Calculated properties

PBEsol gives Cs2ThBr5I (I4mm, no. 107) a mean electronic relative permittivity of 3.368, a long-wavelength refractive index (mean over directions) of 1.835 and a birefringence (extraordinary less ordinary index) of 0.026.
AM05 predicts that disodium tellurate (I-42m, no. 121) has a mean electronic relative permittivity of 2.309, a long-wavelength refractive index (mean over directions) of 1.520 and a birefringence (extraordinary less ordinary index) of 0.014.